DFT results

At the r2SCAN+U level, MgNiMnO(PO4)2 in Pnma shows an enthalpy of formation of -2.3 eV atom⁻¹.